Computed values

We ran r2SCAN on BaRuF6 (P-1) and found that its fully spin-polarised energy range at the top of the valence band is 0.72 eV and its CBM offset between the two spin channels is 1.87 eV.
We ran r²SCAN+U on Sr2YCu2CoO7 (Fmmm) and found that its fully spin-polarised energy range at the top of the valence band is 0.06 eV and its CBM offset between the two spin channels is 0.01 eV.
When Y3WO7 (Cmcm) is calculated with r²SCAN+U, the fully spin-polarised energy range at the top of the valence band is 1.59 eV and the CBM offset between the two spin channels is 0.44 eV.
When VOF$_2$ (vanadium oxydifluoride) (P1) is calculated with r²SCAN+U, the fully spin-polarised energy range at the top of the valence band is 1.74 eV and the CBM offset between the two spin channels is 0.35 eV.
When SmCrO$_4$ (samarium chromate(V)) (I4$_1$22) is calculated with r²SCAN+U, the fully spin-polarised energy range at the top of the valence band is 2.15 eV and the CBM offset between the two spin channels is 0.64 eV.
We ran r²SCAN+rVV10 on Ce$_3$Cs$_3$Te$_8$Th (R-3m) and found that its fully spin-polarised energy range at the top of the valence band is 0.85 eV and its CBM offset between the two spin channels is 0.10 eV.
When Li$_5$O$_{12}$Ti$_2$V$_5$ (P1) is calculated with r²SCAN+U, the fully spin-polarised energy range at the top of the valence band is 0.10 eV and the CBM offset between the two spin channels is 0.34 eV.
We ran r²SCAN+U on Ca$_6$Ni$_5$O$_{15}$ (C2) and found that its fully spin-polarised energy range at the top of the valence band is 0.68 eV and its CBM offset between the two spin channels is 0.23 eV.
When F$_6$NbSr (R-3m) is calculated with r2SCAN, the fully spin-polarised energy range at the top of the valence band is 5.55 eV and the CBM offset between the two spin channels is 0.45 eV.
When Na$_3$Np$_3$S$_8$Zr (R-3m) is calculated with r2SCAN, the fully spin-polarised energy range at the top of the valence band is 2.08 eV and the CBM offset between the two spin channels is 0.38 eV.
We ran r2SCAN on CrO$_6$PtSn (P4$_2$nm) and found that its fully spin-polarised energy range at the top of the valence band is 0.32 eV and its CBM offset between the two spin channels is 1.18 eV.
When MoO$_7$P$_2$ (P2$_1$/c) is calculated with r²SCAN+U, the fully spin-polarised energy range at the top of the valence band is 1.46 eV and the CBM offset between the two spin channels is 1.16 eV.